{"compound": "ordered Mg₀.₆₂₅Zn₀.₃₇₅", "space_group": "C2/m", "method": "r²SCAN", "density of states at the Fermi energy [per eV per atom]": 0.34}